DFT results

LaRuSi (lanthanum ruthenium silicide) (space group I41md, #109) / PBE / density: 6.83 g/cm3 / E_compound − E_competing phases: 185 meV/atom / E_coh: 5.78 eV per atom / electronic density of states at the Fermi level N(EF): 1.16 per eV per atom
HfWSi (hafnium tungsten silicide) (space group F-43m, #216) / r2SCAN / density: 11.02 g/cm3 / E_compound − E_competing phases: 1298 meV/atom / E_coh: 5.69 eV per atom / electronic density of states at the Fermi level N(EF): 0.79 per eV per atom
intermetallic Sc2Rh2IrZn (space group P-3m1, #164) / r2SCAN / density: 9.99 g/cm3 / E_compound − E_competing phases: 9 meV/atom / E_coh: 5.51 eV per atom / electronic density of states at the Fermi level N(EF): 0.29 per eV per atom
YCl3 (yttrium chloride) (space group P63/mcm, #193) / vdW-DF-cx / density: 2.53 g/cm3 [expt.: YCl3 (C2/m): density 2.67 g/cm³]
intermetallic BaAl5 (space group P6/mmm, #191) / r2SCAN / density: 3.46 g/cm3 / E_compound − E_competing phases: 77 meV/atom / E_coh: 3.49 eV per atom / electronic density of states at the Fermi level N(EF): 0.40 per eV per atom
TiPN3 (space group C2/m, #12) / r2SCAN / density: 4.10 g/cm3 / E_compound − E_competing phases: 35 meV/atom / E_coh: 5.47 eV per atom
Ca4In3Si (calcium indium silicide) (space group Im-3m, #229) / r2SCAN / density: 4.11 g/cm3 / E_compound − E_competing phases: 118 meV/atom / E_coh: 3.00 eV per atom / electronic density of states at the Fermi level N(EF): 0.50 per eV per atom
KVOF4 (space group Pna21, #33) / r2SCAN / density: 2.80 g/cm3 / E_compound − E_competing phases: 18 meV/atom / E_coh: 4.74 eV per atom
La6Si4I5 (space group Amm2, #38) / r2SCAN+rVV10 / density: 5.22 g/cm3 / E_coh: 4.71 eV per atom / electronic density of states at the Fermi level N(EF): 0.30 per eV per atom
PbLuCuSe2S (space group Cmcm, #63) / r2SCAN / density: 7.84 g/cm3 / E_compound − E_competing phases: 12 meV/atom / E_coh: 4.37 eV per atom
Ba2ZnTeO6 (space group Fm-3m, #225) / r2SCAN+rVV10 / density: 7.00 g/cm3 / E_compound − E_competing phases: -59 meV/atom / E_coh: 4.87 eV per atom
LiPd2H2 (lithium palladium hydride) (space group I4/mmm, #139) / r2SCAN / density: 7.60 g/cm3 / E_compound − E_competing phases: 40 meV/atom / E_coh: 3.17 eV per atom / electronic density of states at the Fermi level N(EF): 0.18 per eV per atom